Simulation summary

Formula, Symmetry, Case, Method, Remark, Result
Zn3BeTe4, P-43m, biaxially strained by +1.5% in the (001) plane, PBEsol, -, energy difference ΔE with respect to the unstrained lattice 2.617 meV atom⁻¹; average of the two in-plane principal stresses (tension taken as positive) 1.074 GPa
GaHg2AgS4, I-42m, biaxially strained by +2% in the (001) plane, r2SCAN, -, energy difference ΔE with respect to the unstrained lattice 2.736 meV atom⁻¹; average of the two in-plane principal stresses (tension taken as positive) 0.917 GPa
PdTl2Cl3Br, Amm2, uniaxial strain ε = +0.8% along [001], MACE-MPA-0 (machine-learned potential), -, energy difference ΔE with respect to the unstrained lattice 0.081 meV atom⁻¹; longitudinal stress in uniaxial tension (+) or compression (−) 0.103 GPa
2H-WSe2, -, +5.4% [11-20]/[0001] shear strain, LDA, -, energy difference ΔE with respect to the unstrained lattice 3.531 meV atom⁻¹; shearing stress (τ) 0.997 GPa
Al4CO4, Cmc21, uniaxial strain ε = +2.25% along [001], r2SCAN, -, energy difference ΔE with respect to the unstrained lattice 3.255 meV atom⁻¹; longitudinal stress in uniaxial tension (+) or compression (−) 3.814 GPa
Pd2Ti, I4/mmm, uniaxial strain ε = +2% along [100], r2SCAN, doubtful, energy difference ΔE with respect to the unstrained lattice -4.282 meV atom⁻¹
RuWV4, Cmmm, biaxially strained by -3% in the (001) plane, PET-MAD-S 1.6 (machine-learned potential), -, energy difference ΔE with respect to the unstrained lattice 21.94 meV atom⁻¹; average of the two in-plane principal stresses (tension taken as positive) -8.764 GPa
SnSiGe2, P-4m2, -1.5% biaxial strain in the (001) plane, GFN1-xTB (tight binding), -, energy difference ΔE with respect to the unstrained lattice 2.866 meV atom⁻¹; average of the two in-plane principal stresses (tension taken as positive) -1.187 GPa